{"formula": "Mg_Ir in a-Ir45Ta55", "case": "mean over sites", "xc": "r2SCAN meta-GGA", "remark": "not checked against measurements; a learned potential made the glass; only 1 site gave a value; sites were chosen for an easy hop of the host's atom", "energy barrier for hopping into an adjacent Ir vacancy [eV]": 0.88}